Relaxed structures from a DFT study of Mg substituting for Ti at the (131) twin boundary in C54 TiSi2

They can include metastable forms and reference structures, such as a clean host or a free molecule. Learned potentials proposed many of the starting structures, and made any amorphous part.

A slab (MgSi96Ti47), relaxed in r2SCAN with the first 24 atoms held:
144
Lattice="6.2638 7.4844 0 -3.5063 7.4844 0 0 0 38.73" pbc="T T F"
Si 1.315 4.378 17.936
Si 2.694 11.862 17.936
Ti 0.093 6.913 18.009
Ti 4.978 6.913 18.009
Si -1.007 9.375 18.069
Si 3.877 9.375 18.069
Si -2.359 6.437 18.291
Si 2.526 6.437 18.291
Si 0.026 1.689 18.4
Si 1.405 9.173 18.4
Ti -1.11 4.064 18.481
Ti 0.269 11.548 18.481
Ti 1.395 2.971 20.236
Si 0.334 5.364 20.227
Ti 2.774 10.455 20.236
Si 1.713 12.848 20.227
Si -0.907 8.068 20.274
Si 3.978 8.069 20.274
Si 0.205 0.783 20.758
Ti -2.143 5.876 20.789
Ti 2.742 5.876 20.789
Si 1.584 8.267 20.758
Si -1.062 3.403 20.951
Si 0.317 10.887 20.951
Si 1.094 1.935 6.496
Ti -0.032 4.475 6.539
Si -1.266 6.988 6.534
Si 3.619 6.988 6.534
Si 2.473 9.419 6.496
Ti 1.347 11.959 6.539
Si 1.174 6.69 7.027
Si 2.553 14.175 7.027
Si 2.396 4.011 7.105
Ti 0.055 9.141 7.096
Ti 4.94 9.14 7.097
Si 3.775 11.495 7.105
Si -1.222 5.548 8.695
Si 3.663 5.548 8.695
Si -0.025 2.967 8.814
Ti -2.408 7.975 8.791
Ti 2.477 7.975 8.791
Si 1.353 10.452 8.813
Ti 1.217 5.129 9.306
Si -1.106 10.134 9.293
Si 3.778 10.134 9.293
Ti 2.596 12.614 9.306
Si 0.039 7.597 9.37
Si 4.924 7.597 9.37
Si -0.062 1.494 11.052
Ti -1.226 3.972 11.074
Si -2.402 6.453 11.096
Si 2.482 6.453 11.096
Si 1.317 8.979 11.052
Ti 0.153 11.457 11.074
Si 0.043 6.114 11.611
Si 4.928 6.114 11.611
Ti -1.121 8.591 11.65
Ti 3.764 8.591 11.65
Si 1.216 3.588 11.654
Si 2.595 11.072 11.654
Si 2.49 4.987 13.309
Si 3.869 12.472 13.309
Ti 1.315 7.462 13.362
Ti 6.2 7.462 13.362
Si 0.15 9.935 13.395
Si 5.035 9.935 13.395
Si 1.217 2.11 13.899
Ti 0.051 4.591 13.931
Si 2.595 9.594 13.899
Ti 1.43 12.075 13.931
Si -1.127 7.067 13.966
Si 3.758 7.067 13.967
Ti 2.491 3.461 15.627
Si 0.143 8.467 15.632
Si 5.028 8.467 15.632
Ti 3.869 10.945 15.626
Si 1.339 5.949 15.658
Si 2.718 13.433 15.658
Si 0.044 3.076 16.224
Si -1.094 5.59 16.16
Si 3.79 5.59 16.16
Si 1.423 10.56 16.224
Ti -2.293 8.087 16.256
Ti 2.592 8.087 16.256
Ti 0.248 6.985 22.457
Ti 5.133 6.984 22.454
Si -0.929 9.443 22.499
Si 3.955 9.443 22.499
Si 1.447 4.513 22.566
Si 2.825 11.997 22.565
Ti 0.142 2.383 23.059
Si -1.001 4.84 23.057
Si 3.884 4.842 23.063
Si -2.201 7.376 23.122
Si 2.684 7.375 23.124
Ti 1.521 9.869 23.06
Ti 2.598 3.526 24.829
Si 1.425 5.992 24.79
Si 0.27 8.528 24.838
Si 5.152 8.53 24.842
Ti 3.976 11.012 24.823
Si 2.8 13.478 24.79
Si -2.179 8.862 25.338
Si 2.707 8.869 25.337
Si 0.155 3.908 25.407
Ti -1.019 6.392 25.372
Ti 3.863 6.395 25.383
Si 1.538 11.395 25.415
Si -1.115 2.518 27.063
Si -2.287 5.045 27.122
Si 2.6 5.045 27.134
Ti -3.458 7.517 27.084
Ti 1.434 7.521 27.07
Si 0.269 10.001 27.071
Si 0.161 5.389 27.632
Ti 1.33 2.905 27.657
Si -1.011 7.917 27.682
Si 3.871 7.917 27.685
Ti 2.709 10.395 27.671
Si 1.532 12.869 27.656
Si 0.061 1.59 29.429
Ti -1.104 4.073 29.423
Si -2.285 6.542 29.364
Si 2.601 6.54 29.375
Si 1.44 9.068 29.431
Ti 0.279 11.542 29.452
Si -0.987 9.325 29.847
Ti 0.157 6.912 29.939
Ti 5.04 6.922 29.944
Si 3.902 9.4 29.933
Si 1.315 4.498 29.98
Si 2.728 11.989 30.065
Si -0.046 2.896 31.56
Ti 2.576 8.083 31.635
Si 1.51 10.387 31.561
Si -1.167 5.628 31.736
Ti -2.316 8.07 31.662
Si 3.753 5.742 31.779
Ti 3.878 10.909 32.248
Si 2.649 13.394 32.248
Mg 2.455 3.358 32.301
Si 1.221 6.008 32.26
Si 0.125 8.233 32.325
Si 4.978 8.316 32.283

A slab (MgSi96Ti47), relaxed in r2SCAN with the first 24 atoms held:
144
Lattice="6.2638 7.4844 0 -3.5063 7.4844 0 0 0 38.73" pbc="T T F"
Si 1.315 4.378 17.936
Si 2.694 11.862 17.936
Ti 0.093 6.913 18.009
Ti 4.978 6.913 18.009
Si -1.007 9.375 18.069
Si 3.877 9.375 18.069
Si -2.359 6.437 18.291
Si 2.526 6.437 18.291
Si 0.026 1.689 18.4
Si 1.405 9.173 18.4
Ti -1.11 4.064 18.481
Ti 0.269 11.548 18.481
Ti 1.395 2.971 20.236
Si 0.334 5.364 20.227
Ti 2.774 10.455 20.236
Si 1.713 12.848 20.227
Si -0.907 8.068 20.274
Si 3.978 8.069 20.274
Si 0.205 0.783 20.758
Ti -2.143 5.876 20.789
Ti 2.742 5.876 20.789
Si 1.584 8.267 20.758
Si -1.062 3.403 20.951
Si 0.317 10.887 20.951
Si 1.093 1.935 6.496
Ti -0.033 4.476 6.539
Si -1.267 6.989 6.534
Si 3.618 6.989 6.534
Si 2.472 9.42 6.496
Ti 1.345 11.96 6.539
Si 1.173 6.691 7.027
Si 2.552 14.176 7.026
Si 2.395 4.011 7.105
Ti 0.053 9.141 7.096
Ti 4.938 9.141 7.096
Si 3.773 11.496 7.105
Si -1.223 5.548 8.695
Si 3.662 5.549 8.695
Si -0.026 2.968 8.813
Ti -2.409 7.976 8.791
Ti 2.476 7.976 8.791
Si 1.352 10.452 8.813
Ti 1.216 5.13 9.307
Si -1.108 10.134 9.293
Si 3.777 10.134 9.293
Ti 2.595 12.614 9.306
Si 0.038 7.598 9.37
Si 4.923 7.598 9.37
Si -0.063 1.495 11.052
Ti -1.227 3.973 11.074
Si -2.403 6.454 11.096
Si 2.482 6.454 11.096
Si 1.316 8.979 11.052
Ti 0.152 11.457 11.074
Si 0.042 6.115 11.611
Si 4.927 6.115 11.611
Ti -1.122 8.591 11.649
Ti 3.763 8.591 11.649
Si 1.215 3.588 11.654
Si 2.594 11.073 11.654
Si 2.49 4.987 13.309
Si 3.869 12.472 13.309
Ti 1.314 7.462 13.362
Ti 6.199 7.462 13.362
Si 0.15 9.935 13.395
Si 5.035 9.935 13.395
Si 1.216 2.11 13.899
Ti 0.051 4.591 13.931
Si 2.595 9.594 13.899
Ti 1.429 12.075 13.931
Si -1.127 7.067 13.966
Si 3.758 7.067 13.966
Ti 2.491 3.461 15.627
Si 0.143 8.467 15.632
Si 5.028 8.467 15.631
Ti 3.869 10.945 15.626
Si 1.339 5.949 15.657
Si 2.718 13.433 15.657
Si 0.044 3.075 16.224
Si -1.095 5.59 16.16
Si 3.79 5.591 16.16
Si 1.423 10.56 16.224
Ti -2.293 8.087 16.256
Ti 2.592 8.087 16.256
Ti 0.245 6.984 22.456
Ti 5.13 6.982 22.452
Si -0.931 9.441 22.498
Si 3.952 9.441 22.493
Si 1.443 4.512 22.563
Si 2.824 11.992 22.56
Ti 0.14 2.384 23.063
Si -1.004 4.842 23.061
Si 3.881 4.84 23.062
Si -2.203 7.377 23.123
Si 2.682 7.375 23.122
Ti 1.517 9.87 23.065
Ti 2.589 3.527 24.828
Si 1.418 6.002 24.788
Si 5.152 8.518 24.827
Ti 3.973 11.008 24.822
Si 2.799 13.477 24.785
Si 0.262 8.536 24.85
Si -2.188 8.868 25.346
Si 2.703 8.858 25.322
Si 0.151 3.915 25.41
Ti -1.022 6.395 25.378
Ti 3.862 6.39 25.372
Si 1.531 11.395 25.405
Si -1.113 2.505 27.051
Si -2.304 5.051 27.128
Si 2.588 5.068 27.136
Ti -3.443 7.498 27.08
Ti 1.426 7.531 27.078
Si 0.261 10.01 27.078
Si 0.133 5.412 27.634
Ti 2.713 10.388 27.634
Si 1.514 12.868 27.639
Ti 1.326 2.919 27.688
Si -1.01 7.944 27.719
Si 3.874 7.904 27.66
Si 0.003 1.527 29.305
Si -2.267 6.494 29.305
Ti -1.13 4.01 29.381
Si 2.566 6.575 29.354
Si 1.404 9.112 29.401
Ti 0.244 11.557 29.435
Si 1.323 4.501 29.913
Si 3.863 9.37 29.886
Ti 5.016 6.891 30.019
Si -1.015 9.369 30.009
Si 2.736 11.997 30.023
Ti 0.157 6.946 30.077
Si 0.074 2.624 31.498
Si 3.488 5.657 31.649
Ti 2.519 8.125 31.598
Si 1.381 10.435 31.609
Si -0.324 4.967 31.794
Mg -2.337 7.325 31.985
Ti 3.931 10.853 32.138
Ti 2.35 3.443 32.206
Si -0.027 8.568 32.246
Si 4.894 8.364 32.34
Si 2.183 12.74 32.385
Si 1.473 6.153 32.763
